1. AgLiSe (Pmn2$_{1}$): PET-OMAD-S (machine-learned potential) volume 19 Å³ per atom
2. Bi$_{2}$CaO$_{6}$ (P$\bar{3}$1m), in the SrBi$_{2}$O$_{6}$ lattice: RS-DDH calculated smallest direct gap 3.185 eV
3. Bi$_{2}$OSe$_{2}$ (C2/m): HLE16 (remark: doubtful) hole mass (harmonic mean over directions) 2.066 m_e
4. ordered In$_{0.8}$Al$_{0.2}$As$_{0.4}$P$_{0.6}$ (Imm2): DFT (r2SCAN) electron effective mass 0.08 electron masses